Within r2SCAN meta-GGA, an O atom (bonded to 1 In and 2 Ga; 2.95 Å from the defect) at an O vacancy holding one H (charge +1; as H on metal; the missing O was bonded to 2 Ga and 2 Zn; nearest metals Zn at 1.6 Å, Zn at 2.2 Å, Ga at 2.3 Å, Ga at 2.6 Å and Ga at 3.5 Å) in amorphous InGaZnO4 (cooled at 3 K/ps) (remark: such values missed their lab check; a learned potential made the glass) is found to have a ¹⁷O QCC (C_Q) of 5.74 MHz and an EFG asymmetry parameter η of 0.43.